First-principles data

Cs₂HfI₄Br₂ [C2/m, No. 12], (111̄) surface plane, against: water
functional: r²SCAN+rVV10
remark: about 0.4 eV more on a face of like energy
semilocal IP: 5.76 eV
semi-local DFT electron affinity (EA): 3.30 eV

K₆Li₄O₅ [P222₁, No. 17], (100) surface plane
functional: r2SCAN
remark: the crystal distorts in a learned potential
semilocal IP: 1.46 eV
semi-local DFT electron affinity (EA): -0.31 eV

RbAl2SbTe2 [P-4m2], (001) surface
functional: r²SCAN+rVV10
semilocal IP: 1.81 eV
semi-local DFT electron affinity (EA): 0.36 eV

aluminum tetraoxycarbide (Al₄CO₄) [Cmc2₁, No. 36], (010) surface plane
functional: r²SCAN+rVV10
semilocal IP: 7.51 eV
semi-local DFT electron affinity (EA): 3.25 eV

SiAsS [Pnna, No. 52], (100) surface plane, against: water
functional: r²SCAN+rVV10
semilocal IP: 6.00 eV
semi-local DFT electron affinity (EA): 3.50 eV

PbTiSnO6 [P21/c], (131) surface
functional: r²SCAN+rVV10
remark: about 0.3 eV less on a face of like energy
semilocal IP: 7.90 eV
semi-local DFT electron affinity (EA): 5.96 eV

ThGeO4 [I41/a], (001) surface, against: GaAs
functional: r2SCAN
semilocal IP: 7.39 eV
semi-local DFT electron affinity (EA): 2.46 eV

Sr₃AlO₄F [I4/mcm, No. 140], (101) surface plane
functional: r²SCAN+rVV10
semilocal IP: 5.35 eV
semi-local DFT electron affinity (EA): 0.25 eV

In(NO3)(OH)F [C2/m], (001) surface
functional: r²SCAN+rVV10
remark: the crystal distorts in a learned potential
semilocal IP: 7.91 eV
semi-local DFT electron affinity (EA): 4.10 eV

LiMnO4 [C2/m], (001) surface
functional: r²SCAN+rVV10
semilocal IP: 8.77 eV
semi-local DFT electron affinity (EA): 7.06 eV

Zn2GeO4 [R-3], (21-31) surface
functional: r²SCAN+rVV10
remark: about 0.3 eV more on a face of like energy
semilocal IP: 7.40 eV
semi-local DFT electron affinity (EA): 4.71 eV

arsenic trisulfide (As₂S₃) [P2₁/c, No. 14], (010) surface plane, against: water
functional: r²SCAN+rVV10
semilocal IP: 5.80 eV
semi-local DFT electron affinity (EA): 3.90 eV

tin(IV) pyrophosphate (SnP₂O₇) [P1̄, No. 2], (001) surface plane
functional: r²SCAN+rVV10
semilocal IP: 8.69 eV
semi-local DFT electron affinity (EA): 3.57 eV

(NH₄)₃Ti₄O₆F₇ [C2, No. 5], (001) surface plane
functional: r²SCAN+rVV10
semilocal IP: 8.20 eV
semi-local DFT electron affinity (EA): 5.88 eV

LiZn₈GaSe₂S₈ [P2₁, No. 4], (001) surface plane
functional: r2SCAN
semilocal IP: 5.89 eV
semi-local DFT electron affinity (EA): 3.63 eV

AcTaO₄ [C2/c, No. 15], (010) surface plane, against: InP
functional: r2SCAN
semilocal IP: 6.77 eV
semi-local DFT electron affinity (EA): 1.99 eV

monoclinic lanthanum tantalate, (100) surface plane, atoms: as cut
functional: r2SCAN
semilocal IP: 5.17 eV
semi-local DFT electron affinity (EA): 1.21 eV

Mg11Al2O2(NH)2(CN2)9Cl2 [P-3m1], (0001) surface
functional: r²SCAN+rVV10
remark: the crystal distorts in a learned potential
semilocal IP: 1.32 eV
semi-local DFT electron affinity (EA): 0.88 eV

Cs₆As₂Se₇ [P1̄, No. 2], (111) surface plane
functional: r²SCAN+rVV10
remark: about 0.8 eV more on a face of like energy
semilocal IP: 3.44 eV
semi-local DFT electron affinity (EA): 2.21 eV

nickel dichromate (NiCr₂O₇) [Cmcm, No. 63], (010) surface plane
functional: r²SCAN+rVV10
semilocal IP: 8.24 eV
semi-local DFT electron affinity (EA): 6.38 eV

Ba₂MgO₃ [C2/c, No. 15], (001) surface plane
functional: r²SCAN+rVV10
semilocal IP: 4.76 eV
semi-local DFT electron affinity (EA): 0.71 eV

NaLiAc₂O₂Te₂ [P4/nmm, No. 129], (001) surface plane
functional: r²SCAN+rVV10
semilocal IP: 3.59 eV
semi-local DFT electron affinity (EA): 0.77 eV

ScP [F-43m], (110) surface, atoms: as cut
functional: r²SCAN+rVV10
semilocal IP: 4.94 eV
semi-local DFT electron affinity (EA): 3.05 eV

Cd2SCl2 [P-3m1], (0001) surface
functional: r²SCAN+rVV10
semilocal IP: 7.14 eV
semi-local DFT electron affinity (EA): 4.72 eV

GaOF [Pnma, No. 62], (010) surface plane, against: GaAs
functional: r²SCAN+rVV10
semilocal IP: 8.39 eV
semi-local DFT electron affinity (EA): 4.92 eV

InO(NO₃) [Pcca, No. 54], (010) surface plane
functional: r²SCAN+rVV10
semilocal IP: 8.92 eV
semi-local DFT electron affinity (EA): 6.79 eV

Pb₂Sb₃O₉Cl [R3̄, No. 148], (0001) surface plane
functional: r²SCAN+rVV10
semilocal IP: 7.75 eV
semi-local DFT electron affinity (EA): 4.84 eV

beta-PbO [Pbcm], (100) surface, against: water
functional: r²SCAN+rVV10
semilocal IP: 5.13 eV
semi-local DFT electron affinity (EA): 2.75 eV

V₂O₅·3H₂O [C2, No. 5], (001) surface plane
functional: r²SCAN+rVV10
semilocal IP: 9.58 eV
semi-local DFT electron affinity (EA): 7.16 eV

PbF₃ [P2₁/m, No. 11], (010) surface plane
functional: r²SCAN+rVV10
semilocal IP: 8.78 eV
semi-local DFT electron affinity (EA): 6.29 eV

Ca3TeO6 [R-3], (11-20) surface
functional: r²SCAN+rVV10
remark: from the mean of two faces 0.8 eV apart; about 1.5 eV less on a face of like energy
semilocal IP: 5.60 eV
semi-local DFT electron affinity (EA): 1.71 eV

HgZn(SH)SCl [P21/m], (001) surface
functional: r²SCAN+rVV10
remark: about 1.3 eV less on a face of like energy
semilocal IP: 7.09 eV
semi-local DFT electron affinity (EA): 5.20 eV